Calculated properties

Compound, System, Theory, Remark, "Energy of the transition state less that on the clean surface, both relative to the gas [eV]"
the reaction Ru(cymene)(tmm)* + O* → Ru(cyclo[C(CH(CH3)2)CHCHC(CH2)CHCH])(tmm)* + OH* on Ru(0001) precovered with 5.0 O per nm², "1.59 nm² cell, cymene: p-cymene, tmm: trimethylenemethane", RPBE//rev-vdW-DF2, the clean surface's cell may differ in width, 0.60
the reaction HCOOH* → HCO* + OH* on Mo(110) precovered with 10.7 O per nm², 1.12 nm² cell, RPBE//rev-vdW-DF2, "the layer has a lower arrangement that the search missed; the barrier may be far too high, as the path may not begin at the reactant's lowest pose; counts from the reactant's rearranged layer; the top may be too high, as its layer is in a higher form than the reactant's", 1.00
CH3OH(ads) → CH3O(ads) + H(ads) on MeCp-covered Rh(111) (1.9 MeCp/nm²), in-plane cell area 1.57 nm², RPBE//rev-vdW-DF2, it binds differently on the clean surface; the clean surface's cell may differ in width, 0.08
elementary step Si3H8(ads) + I(ads) → SiH3SiH2SiH2(ads) + HI(ads) on Si-terminated NbSi2(10-12) at a precoverage of 5.2 I nm⁻², in-plane cell area 1.53 nm², r2SCAN+rVV10//rev-vdW-DF2, "the same calculation in rev-vdW-DF2 missed its lab check on clean surfaces' barriers; the barrier may be too high, as the path starts above the reactants' lowest state; the surface itself rearranges; it binds differently on the clean surface; the clean surface's value is doubtful", 1.81
splitting of Si3H8* into SiH3SiH2* and SiH3* on the silicon-terminated (10-12) face of TaSi2 already carrying 7.9 adsorbed bromine atoms per square nanometer, in-plane cell area 1.53 nm², r2SCAN+rVV10//rev-vdW-DF2, "the same calculation in rev-vdW-DF2 missed its lab check on clean surfaces' barriers; the layer has a lower arrangement that the search missed; the surface itself rearranges; the layer rearranges into a higher form than its reference, and a lower one may exist; may include a further rebuilding of the surface; only an estimate, as no saddle converged; it binds differently on the clean surface; the clean surface's value is doubtful", 3.78
reaction Ir(MeCp)(cod)* → Ir(cyclo[C(CH2)CHCHCHCH])(cod)* + H* on Ir(211) precovered with 1.1 (MeCp) per nm², "1.82 nm² cell, cod: 1,5-cyclooctadiene", rev-vdW-DF2, this method missed its lab check on clean surfaces' barriers; it binds differently on the clean surface, 0.50
reaction Si2Cl6* → 2 SiCl3* on Ni-terminated δ-Ni2Si(100) (axes b < a < c) precovered with 3.8 CO per nm², in-plane cell area 1.05 nm², RPBE//rev-vdW-DF2, "the layer rearranges into a higher form than its reference, and a lower one may exist; DFT didn't follow the whole path; it binds differently on the clean surface; the clean surface's value is doubtful", 2.20
fragmentation of adsorbed SiHCl3 into adsorbed SiHCl2 and one chlorine adatom on the Si-terminated (112) face of tetragonal WSi2 with silicon predeposited at an areal density of 14.5 atoms/nm², in-plane cell area 1.24 nm², RPBE//rev-vdW-DF2, the search may have missed a lower arrangement of the layer; the saddle is mainly another motion than the bond's breaking; it binds differently on the clean surface, -0.04
Si3H8* dissociating to SiH3SiH2SiH2* + H* on Co/Si-terminated CoSi(100) at 0.6 iPr-dad/nm², "1.56 nm² cell, iPr-dad: 1,4-diisopropyl-1,4-diazabutadiene", RPBE//rev-vdW-DF2, the clean surface's value is doubtful; the clean surface's cell may differ in width, 0.11
reaction Co(EtCp)2* → Co(EtCp)* + (EtCp)* on Si-terminated CoSi2(111) precovered with 16.1 Si per nm², in-plane cell area 1.49 nm², rev-vdW-DF2, this method missed its lab check on clean surfaces' barriers; DFT didn't follow the whole path; it binds differently on the clean surface; the clean surface's value is doubtful, -0.16
reaction Cu(hfac)(cod)* → Cu(CF3C(O)CC(CF3)O)(cod)* + H* on Al-terminated θ-CuAl2(001) precovered with 1.6 hfac per nm², "1.83 nm² cell, cod: 1,5-cyclooctadiene, hfac: hexafluoroacetylacetonate", rev-vdW-DF2, "this method missed its lab check on clean surfaces' barriers; the surface itself rearranges; the layer rearranges into a higher form than its reference, and a lower one may exist; the clean surface was searched harder than the layer; it binds differently on the clean surface", 0.77
the reaction HCN* → CN* + H* on Si-terminated Mo3Si(110) precovered with 17.7 Si per nm², 1.35 nm² cell, RPBE//rev-vdW-DF2, the surface itself rearranges; the search may have missed a lower arrangement of the layer; the clean surface was searched harder than the layer; the saddle is mainly another motion than the bond's breaking, 0.40